a-InGaZnO4, O atom (of a hydroxyl; neighbours Ga at 1.86 Å (which has 4 O), Zn at 2.04 Å (4 O), Zn at 2.48 Å (5 O); H at 0.985 Å; 0.99 Å from the defect) at interstitial H (charge +1; as a hydroxyl; nearest metals Zn at 2.3 Å, Ga at 2.5 Å, Zn at 2.6 Å, Ga at 2.7 Å and Zn at 3.4 Å), smeared by 1 eV, energy axis anchored to the peak position measured for ZnO | r2SCAN with a full core hole (remark: not checked against measurements; a learned potential made the glass) | peak cross-section of the O K-edge absorption (1st of 2 peaks) 1.00 Mb | peak cross-section of the O K-edge absorption (2nd of 2 peaks) 1.53 Mb
a-Ga2O3, O atom (neighbours Ga at 1.82 Å (which has 4 O), Ga at 1.91 Å (5 O), Ga at 1.93 Å (5 O); 2.64 Å from the defect) at an O vacancy (charge +2; the missing O was bonded to 3 Ga; nearest metals Ga at 2.6 Å, Ga at 2.8 Å, Ga at 2.8 Å, Ga at 3.0 Å and Ga at 3.2 Å), smeared by 1 eV, energy axis anchored to the peak position measured for ZnO | LAK with a full core hole on r2SCAN geometries (remark: not checked against measurements; a learned potential made the glass) | peak cross-section of the O K-edge absorption (1st of 3 peaks) 1.54 Mb | peak cross-section of the O K-edge absorption (2nd of 3 peaks) 0.58 Mb | peak cross-section of the O K-edge absorption (3rd of 3 peaks) 0.60 Mb
amorphous In-Ga-Zn-O (In:Ga:Zn = 1:2:1), O atom (neighbours Ga at 1.82 Å (which has 4 O), Zn at 1.92 Å (4 O), Zn at 1.93 Å (4 O)), defect-free quenched model 2 in its rearranged, lower-energy state, convolved with a 1 eV broadening function, energy axis calibrated on the observed ZnO peak | LAK with a full core hole on r2SCAN geometries (remark: not checked against measurements; a learned potential made the glass) | peak cross-section of the O K-edge absorption (1st of 4 peaks) 1.10 Mb | peak cross-section of the O K-edge absorption (2nd of 4 peaks) 0.79 Mb | peak cross-section of the O K-edge absorption (3rd of 4 peaks) 0.45 Mb | peak cross-section of the O K-edge absorption (4th of 4 peaks) 0.49 Mb
amorphous In-Zn oxide (In:Zn = 1:1), O atom (of a hydroxyl; neighbours In at 2.15 Å (which has 6 O), In at 2.18 Å (6 O), In at 2.54 Å (6 O); H at 0.993 Å; 0.99 Å from the defect) at interstitial H (charge +1; as a hydroxyl; nearest metals In at 2.6 Å, Zn at 2.6 Å, In at 2.7 Å, In at 2.9 Å and In at 3.0 Å), 1 eV broadening, energy scale calibrated to ZnO's measured peak | LAK with a full core hole on r2SCAN geometries (remark: not checked against measurements; a learned potential made the glass; includes a lasting rearrangement of the glass) | peak cross-section of the O K-edge absorption (1st of 3 peaks) 0.87 Mb | peak cross-section of the O K-edge absorption (2nd of 3 peaks) 0.96 Mb | peak cross-section of the O K-edge absorption (3rd of 3 peaks) 0.87 Mb